tetragonal Cu$_9$Pd$_2$Rh (P4/mmm, no. 123) by r²SCAN => mean Bader basin volume (Rh) 15.6 Å³, mean Bader basin volume (Pd) 15.6 Å³, mean Bader basin volume (Cu) 11.2 Å³
Mg4In3 (P63/m) by r²SCAN => mean Bader basin volume (Mg) 10.5 Å³, mean Bader basin volume (In) 39.7 Å³
monoclinic CrPSe$_3$ (P2$_1$/m, no. 11) by r2SCAN+rVV10 => mean Bader basin volume (Cr) 10.8 Å³, mean Bader basin volume (P) 16.8 Å³, mean Bader basin volume (Se) 28.1 Å³
tetragonal Ir$_9$NiTi$_2$ (P4/mmm, no. 123) by r²SCAN => mean Bader basin volume (Ti) 8.2 Å³, mean Bader basin volume (Ni) 9.7 Å³, mean Bader basin volume (Ir) 15.8 Å³
trigonal AsAuO$_6$Te (P-31c, no. 163) by r²SCAN => mean Bader basin volume (Au) 22.1 Å³, mean Bader basin volume (As) 6.2 Å³, mean Bader basin volume (Te) 9.0 Å³, mean Bader basin volume (O) 13.4 Å³
tetragonal IrMn$_2$RuSi$_2$Ti$_2$ (P-4m2, no. 115) by r²SCAN => mean Bader basin volume (Ti) 8.5 Å³, mean Bader basin volume (Mn) 11.6 Å³, mean Bader basin volume (Ru) 17.0 Å³, mean Bader basin volume (Ir) 19.7 Å³, mean Bader basin volume (Si) 12.1 Å³
YRhIn (Pnma) by r²SCAN => mean Bader basin volume (Y) 15.8 Å³, mean Bader basin volume (Rh) 25.8 Å³, mean Bader basin volume (In) 21.7 Å³
monoclinic C$_4$H$_{10}$SeSn (P2$_1$/c, no. 14) by r2SCAN+rVV10 => mean Bader basin volume (Sn) 18.1 Å³, mean Bader basin volume (C) 13.1 Å³, mean Bader basin volume (H) 7.0 Å³, mean Bader basin volume (Se) 29.1 Å³